Computed values

Calculations on InB$_{5}$N$_{3}$P$_{3}$ [Cm] (on the lattice of GaB5N3P3) with PBEsol yield an electronic density of states near the Fermi level (within about 0.4 eV) of 0.163 states/eV per atom.
Calculations on UCo2Si2 [Fmmm] (+1% biaxial strain in the (001) plane) with r2SCAN yield an electronic density of states near the Fermi level (within about 0.4 eV) of 0.666 states/eV per atom, a spin polarisation in the vicinity of the Fermi level of 13.98 % and a highest spin moment of any atom of 2.139 Bohr magnetons.
Calculations on YPt$_{5}$ [Cm] (on the lattice of PuPt5) with PBEsol+SOC yield an electronic density of states near the Fermi level (within about 0.4 eV) of 0.853 states/eV per atom.
Calculations on Hg$_{3}$SnTe$_{3}$S [Cm] with r2SCAN yield an electronic density of states near the Fermi level (within about 0.4 eV) of 0.267 states/eV per atom.
Calculations on YZnPb [P6$_{3}$/mmc] (-1.5% biaxial strain in the (11-20) plane) with PBEsol yield an electronic density of states near the Fermi level (within about 0.4 eV) of 0.203 states/eV per atom, an energy relative to the unstrained structure of 4.078 meV/atom and a mean biaxial stress (tension positive) of -1.915 GPa.
With HSE06, we obtain for Zr$_{2}$WReS$_{8}$ [Pmm2] (+4.5% shear strain between [100] and [001]) an electronic density of states near the Fermi level (within about 0.4 eV) of 0.177 states/eV per atom.
Calculations on Sc$_{2}$Pd$_{2}$Ge$_{3}$ [Cmcm] with HSE06 yield an electronic density of states near the Fermi level (within about 0.4 eV) of 0.369 states/eV per atom.
With rev-vdW-DF2, we obtain for Ga$_{2}$AlN$_{2}$Sb [P6$_{3}$mc] (at 1 GPa) (remark: doubtful) an electronic density of states near the Fermi level (within about 0.4 eV) of 0.202 states/eV per atom.